Computed values

Crystal, Case, Functional, Remark, Energy barrier measured from the isolated adsorbed reactants [eV]
the reaction MoOCl4* + B* → MoOCl3* + BCl* on Mo(321), -, RPBE//rev-vdW-DF2, "a much lower path may exist; only an estimate, as no saddle converged; further bonds break past the saddle", 1.73
the reaction Ti(N(CH3)2)2Cl2* + AlCl2* → Ti(N(CH3)2)2Cl* + AlCl3* on Al-terminated Al3Ti(110), -, r2SCAN+rVV10//rev-vdW-DF2, the same calculation in rev-vdW-DF2 missed its lab check, 0.41
reaction Ru(acac)3* + H* → Ru(acac)2* + Hacac* on Ru(0001) precovered with 7.5 H per nm², "1.59 nm² cell, Hacac: acetylacetone (enol), acac: acetylacetonate", rev-vdW-DF2, "this method missed its lab check on clean surfaces' barriers; the barrier may be too low, as DFT didn't follow the whole path; DFT didn't follow the whole path", 1.23
surface step SiCH3* + H* → CH4* + Si* over Si-terminated TaSi2(10-12), -, rev-vdW-DF2, this method missed its lab check, 2.23
reaction Rh(acac)2* + O* → Rh(acac)* + CH3C(O)2CHC(CH3)O* on Rh(211), acac: acetylacetonate, optB88-vdW//rev-vdW-DF2, the same calculation in rev-vdW-DF2 missed its lab check; DFT didn't follow the whole path; further bonds break past the saddle, 1.77
surface step Co(CH2CHCH2)(CO)3* + H* ⟶ Co(CO)3* + CH3CHCH2* on CoSi2(111) terminated by Si, -, RPBE//rev-vdW-DF2, "an adsorbed state has a lower form, perhaps behind a barrier; the path may rise further; a lower path, on which other bonds change too, may exist; only an estimate, as no saddle converged", 1.18
surface step MoF6* + H* ⟶ MoF5* + HF* on Mo5Si3(110) terminated by Si, -, rev-vdW-DF2, this method missed its lab check; a much lower path may exist; DFT didn't follow the whole path, 1.65
the reaction Al(N(CH3)2)2* + CoCl2* → Al(N(CH3)2)2Cl* + CoCl* on Al/Co-terminated CoAl(110), -, RPBE//rev-vdW-DF2, a lower minimum lies just before the saddle, 0.41
MoI4* + SiCl3* → MoI3* + SiCl3I* step on the (112) surface of tetragonal MoSi2 with Si termination, -, r2SCAN+rVV10//rev-vdW-DF2, "the same calculation in rev-vdW-DF2 missed its lab check; the surface itself rearranges; only an estimate, as no saddle converged", 1.19
reaction RuF5* + AlH3* → AlH3F* + RuF4* on the Al-terminated RuAl(100) surface, -, rev-vdW-DF2, this method missed its lab check, 0.80
Si2H6(a) + F(a) → SiH3SiH2(a) + HF(a) on C54 TiSi2(111) (Si-terminated), -, optB88-vdW//rev-vdW-DF2, the same calculation in rev-vdW-DF2 missed its lab check, 1.71
reaction Sc(CH3)Cl2* + H* → ScCl2* + CH4* on the Al/Sc-terminated Al3Sc(111) surface, -, optB88-vdW//rev-vdW-DF2, "the same calculation in rev-vdW-DF2 missed its lab check; the saddle is only one stage's, and another may be higher; DFT didn't follow the whole path", 0.83